Calculated properties

formula & space group & system & theory & remark & hole mass (harmonic mean over directions) [m_e] \\
\hline
Zn2HfSiO6 & R3 & pressurized to 4 GPa & r²SCAN & doubtful & 2.938 \\